PBEsol on r²SCAN+rVV10 geometries run on TaN/o-Hf0.5Zr0.5O2/TaN stack in short circuit ((001)-oriented Pca2_1 film, Ta-terminated (111) electrodes), 8 cation planes thick, ordered alloy, rock-salt TaN strained to fit the film, abrupt single-domain model, polarization counted from cubic fluorite, with 1/2 O removed and 1/2 N added for each outermost cation at its top interface, polarized away from the top interface (remark: not checked against measurements; an electrode reconstructed) finished: out-of-plane electric field in the film (negative when opposite to the polarization) = 2.4 MV/cm
RPBE on r²SCAN+rVV10 geometries run on polar Pca2_1 Hf0.5Zr0.5O2(001) slab between the (110) faces of two tungsten electrodes shorted together, 8-cation-layer ordered-alloy film, bcc-W electrodes strained to the film lattice, monodomain, sharp interfaces, P relative to cubic fluorite, topmost cation layer fully substituted with Sc, 1/2 O vacancies at the top interface per cation in that layer, P pointing away from the top electrode (remark: not checked against measurements) finished: out-of-plane electric field in the film (negative when opposite to the polarization) = -2.0 MV/cm
LDA on r²SCAN+rVV10 geometries run on a shorted capacitor of wurtzite Al0.67Sc0.33N (0001) between Mo(110) electrodes, 8 cation planes thick, ordered alloy with zigzag chains of the rarer cation, bcc Mo strained to fit the film, single domain, with Ti in place of the metal of the electrode's first plane at its top interface, polarized toward the top interface (remark: not checked against measurements; an interface reacted) finished: out-of-plane electric field in the film (negative when opposite to the polarization) = -1.1 MV/cm
r²SCAN+rVV10 run on TiN/o-Hf0.5Zr0.5O2/TiN stack in short circuit ((001)-oriented Pca2_1 film, N-terminated (111) electrodes), thickness: 8 cation planes, alloy: ordered, electrodes: TiN (B1) strained to the film, model: abrupt single-domain, P reference: cubic fluorite (remark: not checked against measurements; an electrode reconstructed) finished: out-of-plane electric field in the film (negative when opposite to the polarization) = 8.7 MV/cm